Simulation summary

| Compound | Case | Method | Remark | net Hf deposition per ALD cycle at 400 °C [atoms/nm²] | net Si deposition per ALD cycle at 400 °C [atoms/nm²] |
|---|---|---|---|---|---|
| thermal ALD of HfSi on Si-terminated HfSi(210) (axes b < c < a) from Hf(N(CH3)2)3Cp, then SiH3Cl | doses: 10 Pa for 2 s then 100 Pa for 10 s, with 5 s purges | a mean-field microkinetic model on rev-vdW-DF2 (worse than guessing on published processes) | this model missed its lab check; the model has no sink for the precursor's carbon, so any that stays limits growth; no growth of HfSi, with solid SiC favoured; that may be false, as this functional puts deposition too far uphill | 0.00 | 0.00 |